formula  symmetry  system  functional  remark  calculated E_gap [eV]  measured
Bi5SbSeTe8  -  sheet, -1% biaxial strain in its plane  MS2  -  0.92  -
In2Ga3As5  C2  -  DFT (PBEsol)  doubtful: the gap is so narrow that the bands may be crossed or inverted  0.03  Ga0.6In0.4As (alloy, F-43m): band gap = 0.9 eV (polycrystal, direct, n-type, extrapolated to 0 K, optical absorption)